First-principles data

Q: What does r2SCAN give for Zr$_2$V$_2$FeCo (Amm2)?
A: The iron electric field gradient (V$_{zz}$) is -1.08 ×10²¹ V/m², the Fe quadrupolar asymmetry parameter η$_Q$ is 0.65, the cobalt electric field gradient (V$_{zz}$) is -1.99 ×10²¹ V/m², the Co quadrupolar asymmetry parameter η$_Q$ is 0.70, the Co quadrupolar coupling magnitude is 20.3 MHz and the highest nuclear quadrupole resonance frequency of cobalt is 4.11 MHz.

Q: What does r2SCAN give for Mn2CuAl (P4mm)?
A: The copper electric field gradient (V$_{zz}$) is -1.37 ×10²¹ V/m², the Cu quadrupolar asymmetry parameter η$_Q$ is 0.00, the Cu quadrupolar coupling magnitude is 7.30 MHz, the highest nuclear quadrupole resonance frequency of copper is 3.65 MHz, the aluminum electric field gradient (V$_{zz}$) is -0.69 ×10²¹ V/m² and the Al quadrupolar asymmetry parameter η$_Q$ is 0.00.

Task: estimate the r2SCAN result for Sr2Pd5Sn4 (Fmmm).
Answer: strontium electric field gradient (V$_{zz}$) 3.70 ×10²¹ V/m², Sr quadrupolar asymmetry parameter η$_Q$ 0.35, Sr quadrupolar coupling magnitude 27.3 MHz, highest nuclear quadrupole resonance frequency of strontium 4.50 MHz, tin electric field gradient (V$_{zz}$) -15.7 ×10²¹ V/m² and Sn quadrupolar asymmetry parameter η$_Q$ 0.63

Q: What does r2SCAN give for V$_5$Mo$_2$Cr (Pbam)?
A: The molybdenum electric field gradient (V$_{zz}$) is -5.81 ×10²¹ V/m², the Mo quadrupolar asymmetry parameter η$_Q$ is 0.85, the Mo quadrupolar coupling magnitude is 3.09 MHz, the highest nuclear quadrupole resonance frequency of molybdenum is 0.839 MHz, the chromium electric field gradient (V$_{zz}$) is 1.28 ×10²¹ V/m² and the Cr quadrupolar asymmetry parameter η$_Q$ is 0.44.

Q: What does r2SCAN give for Ni$_2$RhCu$_2$ (C2/m)?
A: The copper electric field gradient (V$_{zz}$) is 0.72 ×10²¹ V/m², the Cu quadrupolar asymmetry parameter η$_Q$ is 0.84, the Cu quadrupolar coupling magnitude is 3.81 MHz and the highest nuclear quadrupole resonance frequency of copper is 2.12 MHz.

Task: estimate the r2SCAN result for tetragonal F7Li2Mg2Rb (I4/mmm, #139).
Answer: rubidium electric field gradient (V$_{zz}$) -1.67 ×10²¹ V/m², Rb quadrupolar asymmetry parameter η$_Q$ 0.00, Rb quadrupolar coupling magnitude 5.38 MHz, highest nuclear quadrupole resonance frequency of rubidium 2.69 MHz, lithium electric field gradient (V$_{zz}$) 0.028 ×10²¹ V/m² and Li quadrupolar asymmetry parameter η$_Q$ 0.00

Q: What does r2SCAN give for SnB2S4 (P21/c)?
A: The tin electric field gradient (V$_{zz}$) is 9.22 ×10²¹ V/m² and the Sn quadrupolar asymmetry parameter η$_Q$ is 0.66.

Q: What does r2SCAN give for Ba$_6$RhPt$_2$Ag (R3)?
A: The rhodium electric field gradient (V$_{zz}$) is -1.66 ×10²¹ V/m², the Rh quadrupolar asymmetry parameter η$_Q$ is 0.00, the silver electric field gradient (V$_{zz}$) is -3.32 ×10²¹ V/m² and the Ag quadrupolar asymmetry parameter η$_Q$ is 0.00.

Task: estimate the r²SCAN+U+rVV10 result for TlCeVCl6 (P-31c).
Answer: thallium electric field gradient (V$_{zz}$) -2.17 ×10²¹ V/m², Tl quadrupolar asymmetry parameter η$_Q$ 0.00, vanadium electric field gradient (V$_{zz}$) -0.27 ×10²¹ V/m², V quadrupolar asymmetry parameter η$_Q$ 0.00, V quadrupolar coupling magnitude 0.344 MHz and highest nuclear quadrupole resonance frequency of vanadium 0.074 MHz

Q: What does r2SCAN give for CsAgGeF$_6$ (P312)?
A: The germanium electric field gradient (V$_{zz}$) is 0.111 ×10²¹ V/m², the Ge quadrupolar asymmetry parameter η$_Q$ is 0.00, the Ge quadrupolar coupling magnitude is 0.525 MHz, the highest nuclear quadrupole resonance frequency of germanium is 0.088 MHz, the fluorine electric field gradient (V$_{zz}$) is 12.8 ×10²¹ V/m² and the F quadrupolar asymmetry parameter η$_Q$ is 0.25.

Task: estimate the r2SCAN result for Li$_4$PdSnO$_6$ (C2).
Answer: tin electric field gradient (V$_{zz}$) 3.42 ×10²¹ V/m² and Sn quadrupolar asymmetry parameter η$_Q$ 0.32

Task: estimate the r²SCAN+rVV10 result for LiScGeS$_3$ (P2$_1$/m).
Answer: lithium electric field gradient (V$_{zz}$) 0.038 ×10²¹ V/m², Li quadrupolar asymmetry parameter η$_Q$ 0.01, Li quadrupolar coupling magnitude 0.036 MHz, highest nuclear quadrupole resonance frequency of lithium 0.018 MHz, scandium electric field gradient (V$_{zz}$) -0.38 ×10²¹ V/m² and Sc quadrupolar asymmetry parameter η$_Q$ 0.13

Q: What does r2SCAN give for SrLaMnN$_4$ (P2$_1$/m)?
A: The strontium electric field gradient (V$_{zz}$) is 5.90 ×10²¹ V/m², the Sr quadrupolar asymmetry parameter η$_Q$ is 0.90, the Sr quadrupolar coupling magnitude is 43.5 MHz, the highest nuclear quadrupole resonance frequency of strontium is 6.75 MHz, the lanthanum electric field gradient (V$_{zz}$) is -11.9 ×10²¹ V/m² and the La quadrupolar asymmetry parameter η$_Q$ is 0.80.

Task: estimate the r2SCAN result for MgPt$_3$Ga$_2$ (P6/mmm).
Answer: magnesium electric field gradient (V$_{zz}$) 4.13 ×10²¹ V/m², Mg quadrupolar asymmetry parameter η$_Q$ 0.00, Mg quadrupolar coupling magnitude 19.9 MHz, highest nuclear quadrupole resonance frequency of magnesium 5.96 MHz, gallium electric field gradient (V$_{zz}$) -9.94 ×10²¹ V/m² and Ga quadrupolar asymmetry parameter η$_Q$ 0.00

Task: estimate the r2SCAN result for monoclinic F4InSc (C2/c, #15).
Answer: scandium electric field gradient (V$_{zz}$) -2.52 ×10²¹ V/m², Sc quadrupolar asymmetry parameter η$_Q$ 0.21, Sc quadrupolar coupling magnitude 13.4 MHz, highest nuclear quadrupole resonance frequency of scandium 2.86 MHz, indium electric field gradient (V$_{zz}$) -7.03 ×10²¹ V/m² and In quadrupolar asymmetry parameter η$_Q$ 0.06

Q: What does r²SCAN+rVV10 give for SrSeBr (Cmce)?
A: The bromine electric field gradient (V$_{zz}$) is 3.12 ×10²¹ V/m², the Br quadrupolar asymmetry parameter η$_Q$ is 0.57, the Br quadrupolar coupling magnitude is 23.3 MHz and the highest nuclear quadrupole resonance frequency of bromine is 12.3 MHz.